{"compound": "Sr4SbBr5", "space_group": "C2/m", "method": "r2SCAN+SOC", "calculated smallest direct gap [eV]": 1.804}
{"compound": "CdMg2Se4Zn", "space_group": "No. 8", "system": "(010) surface plane, 4.2-Å-thick slab", "method": "GGA-PBEsol", "calculated smallest direct gap [eV]": 2.703}
{"compound": "Mg2CdS3", "space_group": "Fdd2", "system": "(010) surface, 18.1 Å film", "method": "GGA-PBEsol", "calculated smallest direct gap [eV]": 2.549}
{"compound": "GaO2Tl", "space_group": "No. 46", "system": "(010) surface plane, 8.0-Å-thick slab", "method": "LDA", "calculated smallest direct gap [eV]": 2.031}
{"compound": "AuNaSe2", "space_group": "No. 14", "system": "(100) surface plane, 13.6-Å-thick slab", "method": "rMS-RPBEl", "calculated smallest direct gap [eV]": 1.158}
{"compound": "BiSbSeTe2", "space_group": "No. 160", "system": "nanosheet, number of layers: 1", "method": "rev-vdW-DF2", "calculated smallest direct gap [eV]": 0.976}
{"compound": "Cd3SeTe2", "space_group": "Cc", "system": "(010) surface, 13.5 Å film", "method": "HSE", "calculated smallest direct gap [eV]": 1.896}
{"compound": "Bi2In3SbTe9", "space_group": "Cm", "system": "sheet, 2 layers", "method": "rVV10", "remark": "doubtful: the gap is so narrow that the bands may be crossed or inverted", "calculated smallest direct gap [eV]": 0.406}
{"compound": "Se4SnZr", "space_group": "No. 11", "system": "nanosheet, 2-layer slab", "method": "HSE06+D3", "calculated smallest direct gap [eV]": 1.668}
{"compound": "Hf4S7Se", "space_group": "No. 8", "system": "nanosheet, number of layers: 1", "method": "HSE06+D3(BJ)", "calculated smallest direct gap [eV]": 1.918, "harmonic mean of the directional hole effective masses [m_e]": 0.253}
{"compound": "Cu2HgSeSiTe3", "space_group": "No. 8", "system": "(010) surface plane, 12.8-Å-thick slab", "method": "HSEsol", "remark": "doubtful: the cells may differ in a second way, such as a distortion that only some of them made, so their differences needn't come from the stated change", "calculated smallest direct gap [eV]": 1.108}
{"compound": "AlAsInSb", "space_group": "No. 160", "system": "(11-20) surface plane, 4.3-Å-thick slab", "method": "HISS", "calculated smallest direct gap [eV]": 2.412}
{"compound": "In5P3Sb2", "space_group": "No. 5", "system": "(100) surface plane, 19.4-Å-thick slab", "method": "HSE", "calculated smallest direct gap [eV]": 1.301}
{"compound": "PbTe2Zn", "space_group": "No. 156", "system": "nanosheet, 2-layer slab", "method": "r2SCAN+D3(BJ)", "calculated smallest direct gap [eV]": 1.484}
{"compound": "CuIrS2", "space_group": "No. 166", "system": "(11-20) surface plane, 7.1-Å-thick slab", "method": "HSE", "calculated smallest direct gap [eV]": 1.200}
{"compound": "Sb6Se4Te5", "space_group": "No. 12", "system": "nanosheet, 2-layer slab", "method": "LDA", "calculated smallest direct gap [eV]": 0.228}